crystal & system & functional & remark & result \\
\hline
(Ca, Si)-codoped w-Al0.67Sc0.33N with Ca on 2.08% and Si on 2.08% of cation sites & stress-free, one quasi-random Al30Sc16SiCaN48 cell, lowest unconstrained path found for polarization reversal in 48 formula units & LDA & not checked against measurements & polarization switching barrier 58.8 meV per formula unit \\
polar orthorhombic (Pca21) ZrO2 with N on 3.12% of the anion sites and compensating vacancies on 1.56% of the O sites & (001) film at 0% biaxial strain, Zr32O61N2 cell, uniform polarization reversal with the polar and spacer layers swapping roles & r²SCAN+rVV10 & not checked against measurements & polarization switching barrier 49.1 meV per formula unit; energy difference between the reversed and initial states at fixed dopant positions 32.6 meV per formula unit; spontaneous polarisation along c, taken as half the switched charge 50.7 μC/cm² \\
wurtzite GaN with Zn on 6.25% of the cation sites and W on 2.08% of the cation sites & stress-free, one quasi-random Ga44Zn3WN48 cell, uniform polarization reversal through the layered hexagonal structure & HSE06 on r²SCAN+rVV10 geometries & not checked against measurements & polarization switching barrier 431.0 meV per formula unit \\
(Ca, Sn)-codoped w-GaN with Ca on 25% and Sn on 25% of cation sites & stress-free, one quasi-random Ga24Ca12Sn12N48 cell, lowest unconstrained path found for polarization reversal in 48 formula units & r²SCAN+rVV10 & not checked against measurements & polarization switching barrier 66.7 meV per formula unit \\
polar Pca2₁ phase of ZrO2 with 3.12 cat.% V and N on 1.56% of anion sites & stress-free, one quasi-random Zr31VO63N cell, uniform polarization reversal with oxygen crossing the cation planes, through Pbcm & r2SCAN & not checked against measurements & polarization switching barrier 139.5 meV per formula unit; energy difference between the reversed and initial states at fixed dopant positions 0.1 meV per formula unit; spontaneous polarisation along c, taken as half the switched charge 70.9 μC/cm² \\
Pca2₁ Hf0.25Zr0.75O2 with 6.25% Ca on cation sites, compensated by vacancies on 3.12% of O sites & stress-free, one quasi-random Zr23Hf7Ca2O62 cell, uniform polarization reversal with the polar and spacer layers swapping roles & r²SCAN+rVV10 & not checked against measurements & polarization switching barrier 47.7 meV per formula unit; energy difference between the reversed and initial states at fixed dopant positions 41.5 meV per formula unit; spontaneous polarisation along c, taken as half the switched charge 43.8 μC/cm² \\
polar orthorhombic (Pca21) Hf0.75Zr0.25O2 with Ge on 3.12% of the cation sites & stress-free, one quasi-random Hf23Zr8GeO64 cell, uniform polarization reversal through the tetragonal structure & r2SCAN & not checked against measurements & polarization switching barrier 42.8 meV per formula unit; energy difference between the reversed and initial states at fixed dopant positions -1.3 meV per formula unit; spontaneous polarisation along c, taken as half the switched charge 47.4 μC/cm² \\
Pca2₁ Hf0.5Zr0.5O2 with 3.12% Sr on cation sites, compensated by vacancies on 1.56% of O sites & (111) film at -2% biaxial strain, one quasi-random Zr16Hf15SrO63 cell, uniform polarization reversal with oxygen crossing the cation planes, through Pbcm & r²SCAN+rVV10 & not checked against measurements & polarization switching barrier 130.3 meV per formula unit; energy difference between the reversed and initial states at fixed dopant positions -0.8 meV per formula unit; spontaneous polarisation along c, taken as half the switched charge 63.2 μC/cm²; out-of-plane spontaneous polarisation 37.7 μC/cm² \\
(Zn, Zr)-codoped w-AlN with Zn on 16.7% and Zr on 16.7% of cation sites & (0001) film at -3% biaxial strain, one quasi-random Al32Zn8Zr8N48 cell, lowest unconstrained path found for polarization reversal in 48 formula units & HSE06 on r²SCAN+rVV10 geometries & not checked against measurements & polarization switching barrier 58.2 meV per formula unit \\
polar orthorhombic (Pca21) Hf0.5Zr0.5O2 with N on 3.12% of the anion sites and compensating vacancies on 1.56% of the O sites & (111) film at +2% biaxial strain, one quasi-random Hf16Zr16O61N2 cell, lowest unconstrained path found for polarization reversal in 32 formula units & PBEsol & not checked against measurements & polarization switching barrier 29.8 meV per formula unit \\
(Ca, Ge)-codoped w-GaN with Ca on 12.5% and Ge on 12.5% of cation sites & stress-free, one quasi-random Ga36Ca6Ge6N48 cell, lowest unconstrained path found for polarization reversal in 48 formula units & r2SCAN & not checked against measurements & polarization switching barrier 78.9 meV per formula unit \\
Pca2₁ ZrO2 with 6.25% La on cation sites, compensated by vacancies on 1.56% of O sites & (001) film at +2% biaxial strain, one quasi-random Zr30La2O63 cell, uniform polarization reversal through the tetragonal structure & PBEsol & not checked against measurements & polarization switching barrier 35.1 meV per formula unit; energy difference between the reversed and initial states at fixed dopant positions 30.7 meV per formula unit; spontaneous polarisation along c, taken as half the switched charge 37.8 μC/cm² \\
polar orthorhombic (Pca21) HfO2 with Al on 3.12% of the cation sites and H on 1.56% of the anion sites & stress-free, one quasi-random Hf31AlO63H cell, lowest unconstrained path found for polarization reversal in 32 formula units & PBEsol & not checked against measurements & polarization switching barrier 63.4 meV per formula unit \\
polar orthorhombic HfO2 (No. 29) with Y on 12.5% of cation sites, filling adjacent cation planes perpendicular to the b axis one after another, and compensating vacancies on 3.12% of O sites & stress-free, Hf28Y4O62 cell, uniform polarization reversal with the polar and spacer layers swapping roles & LDA & not checked against measurements & polarization switching barrier 51.7 meV per formula unit; energy difference between the reversed and initial states at fixed dopant positions 39.8 meV per formula unit; spontaneous polarisation along c, taken as half the switched charge 42.9 μC/cm² \\
Pca2₁ ZrO2 with 6.25% Ga on cation sites, compensated by vacancies on 1.56% of O sites & (111) film at +1% biaxial strain, one quasi-random Zr30Ga2O63 cell, lowest unconstrained path found for polarization reversal in 32 formula units & r2SCAN & not checked against measurements & polarization switching barrier 22.9 meV per formula unit \\
polar orthorhombic (Pca21) ZrO2 with La on 12.5% of the cation sites and Mo on 6.25% of the cation sites & stress-free, one quasi-random Zr26La4Mo2O64 cell, lowest unconstrained path found for polarization reversal in 32 formula units & r2SCAN & not checked against measurements; the path passes a structure below both polar states; its saddle is one of uniform reversal & polarization switching barrier 0.1 meV per formula unit \\